[r2SCAN] La2CoAgC in P4/mmm, #123: mean atoms-in-molecules (AIM) charge on La = 1.45 e, mean atoms-in-molecules (AIM) charge on Co = -0.20 e, mean atoms-in-molecules (AIM) charge on Ag = -1.15 e, mean atoms-in-molecules (AIM) charge on C = -1.55 e
[r2SCAN] Y3Ag2Al7 in R-3m, #166: mean atoms-in-molecules (AIM) charge on Y = 1.48 e, mean atoms-in-molecules (AIM) charge on Ag = -1.54 e, mean atoms-in-molecules (AIM) charge on Al = -0.20 e